1. UTl2RbI6 in R3, no. 146: r2SCAN+U shifted to the HSE06 gap n∞ 1.96, electronic dielectric constant 3.86, 589 nm refractive index 2.05, double refraction at long wavelengths 0.017, birefringence at 589 nm 0.020, constringence 13